Computed values

Calculations on ZrCo₃Ge₂ [C2/m] with DFT (r2SCAN) yield a mass density of 8.21 g/cm3, a decomposition energy ΔEd (compound minus competing phases) of 65 meV/atom, a cohesive energy of 4.94 eV/atom and a total DOS at the Fermi energy of 0.45 per eV per atom.

Calculations on LaNi₅Ge₂ [Immm] with DFT (r2SCAN) yield a mass density of 8.25 g/cm3, a decomposition energy ΔEd (compound minus competing phases) of 70 meV/atom, a cohesive energy of 4.75 eV/atom and a total DOS at the Fermi energy of 0.62 per eV per atom.

With r²SCAN+rVV10, we obtain for Tl2ReO3F3 [P3m1] a mass density of 8.21 g/cm3, a decomposition energy ΔEd (compound minus competing phases) of -72 meV/atom and a cohesive energy of 4.65 eV/atom.

With DFT (r2SCAN), we obtain for Pd2MoO4 [C2/c] a mass density of 7.10 g/cm3, a decomposition energy ΔEd (compound minus competing phases) of 38 meV/atom, a cohesive energy of 4.91 eV/atom and a total DOS at the Fermi energy of 0.16 per eV per atom.

Calculations on LiZr₃N₄ [I4/mmm] with DFT (r2SCAN) yield a mass density of 6.05 g/cm3, a decomposition energy ΔEd (compound minus competing phases) of 15 meV/atom, a cohesive energy of 6.48 eV/atom and a total DOS at the Fermi energy of 0.14 per eV per atom.

With r²SCAN+rVV10, we obtain for W6B2Se6S9 [P31m] a mass density of 7.09 g/cm3, a decomposition energy ΔEd (compound minus competing phases) of 33 meV/atom and a cohesive energy of 5.32 eV/atom.

Calculations on layered perovskite BaLa₄Ti₄O₁₅ with DFT (r2SCAN) yield a mass density of 6.27 g/cm3, a decomposition energy ΔEd (compound minus competing phases) of 20 meV/atom and a cohesive energy of 6.88 eV/atom.

With DFT (r2SCAN), we obtain for HoIn [Pm-3m] a mass density of 9.03 g/cm3, a decomposition energy ΔEd (compound minus competing phases) of 12 meV/atom and a total DOS at the Fermi energy of 0.46 per eV per atom.

With DFT (r2SCAN), we obtain for HfPd2Au3 [P4/mmm] a mass density of 16.07 g/cm3, a decomposition energy ΔEd (compound minus competing phases) of 63 meV/atom, a cohesive energy of 4.59 eV/atom and a total DOS at the Fermi energy of 0.38 per eV per atom.

With vdW-DF-cx, we obtain for PaPo2Te3 [Cmcm] a mass density of 8.94 g/cm3, a decomposition energy ΔEd (compound minus competing phases) of 77 meV/atom and a total DOS at the Fermi energy of 0.59 per eV per atom.

Calculations on sulvanite-type copper vanadium telluride with DFT (r2SCAN) yield a mass density of 6.06 g/cm3, a decomposition energy ΔEd (compound minus competing phases) of -49 meV/atom and a cohesive energy of 3.48 eV/atom.

With DFT (r2SCAN), we obtain for Na₄Zn₃V₃O₁₂Cl [P-43n] a mass density of 2.82 g/cm3, a decomposition energy ΔEd (compound minus competing phases) of -1 meV/atom and a cohesive energy of 4.77 eV/atom.

Calculations on LaBiFe₂O₆ [R3] with r²SCAN+U yield a mass density of 7.50 g/cm3 and a decomposition energy ΔEd (compound minus competing phases) of 14 meV/atom.

Calculations on FeNiB₂ [Pmc2₁] with DFT (r2SCAN) yield a mass density of 7.08 g/cm3, a decomposition energy ΔEd (compound minus competing phases) of 20 meV/atom and a total DOS at the Fermi energy of 0.32 per eV per atom.

With r²SCAN+rVV10, we obtain for Sr₄Sb₂Se [Pbam] a mass density of 4.28 g/cm3, a decomposition energy ΔEd (compound minus competing phases) of 93 meV/atom and a cohesive energy of 3.78 eV/atom.

With DFT (r2SCAN), we obtain for Ca2YCu2Si2S [R-3m] a mass density of 3.92 g/cm3, a decomposition energy ΔEd (compound minus competing phases) of 8 meV/atom, a cohesive energy of 4.60 eV/atom and a total DOS at the Fermi energy of 0.17 per eV per atom.

Calculations on ordered Ba₀.₇₅Sr₀.₂₅HfO₃ [Im-3m] with DFT (r2SCAN) yield a mass density of 8.09 g/cm3, a decomposition energy ΔEd (compound minus competing phases) of 11 meV/atom and a cohesive energy of 7.01 eV/atom.

Calculations on WAl [P4/nmm] with DFT (r2SCAN) yield a mass density of 11.41 g/cm3, a decomposition energy ΔEd (compound minus competing phases) of 27 meV/atom, a cohesive energy of 5.90 eV/atom and a total DOS at the Fermi energy of 0.40 per eV per atom.

In experiments on InN (F-43m), the density is 6.97 g/cm³ (cubic, X-ray). In experiments on InN (wurtzite, P63mc), the cohesive energy is 3.98 eV per atom. With r²SCAN+rVV10, we obtain for InN [F-43m] a mass density of 6.91 g/cm3, a decomposition energy ΔEd (compound minus competing phases) of 13 meV/atom and a cohesive energy of 3.86 eV/atom.

As measured, SbAs (hexagonal, R-3m) has a density of 6 g/cm³ (298 K). With r²SCAN+rVV10, we obtain for SbAs [Pnma] a mass density of 5.99 g/cm3, a decomposition energy ΔEd (compound minus competing phases) of 15 meV/atom and a cohesive energy of 2.92 eV/atom.

Calculations on LuTi₂B₄C [R-3m] with DFT (r2SCAN) yield a mass density of 6.87 g/cm3, a decomposition energy ΔEd (compound minus competing phases) of 38 meV/atom, a cohesive energy of 6.70 eV/atom and a total DOS at the Fermi energy of 0.20 per eV per atom.

With DFT (r2SCAN), we obtain for Ti₃N₂Cl₂ [R-3m] a mass density of 4.12 g/cm3, a decomposition energy ΔEd (compound minus competing phases) of 78 meV/atom, a cohesive energy of 5.57 eV/atom and a total DOS at the Fermi energy of 0.36 per eV per atom.

As measured, V2O5 (Pmmn) has a density of 3.36 g/cm³ (293 K) and a cohesive energy of 5.56 eV per atom. With r²SCAN+rVV10, we obtain for vanadium(V) oxide [Cc] a mass density of 3.37 g/cm3, a decomposition energy ΔEd (compound minus competing phases) of 22 meV/atom and a cohesive energy of 5.93 eV/atom.

Calculations on KSbO(OH)₄ [P-1] with DFT (r2SCAN) yield a mass density of 3.48 g/cm3, a decomposition energy ΔEd (compound minus competing phases) of -15 meV/atom and a cohesive energy of 3.83 eV/atom.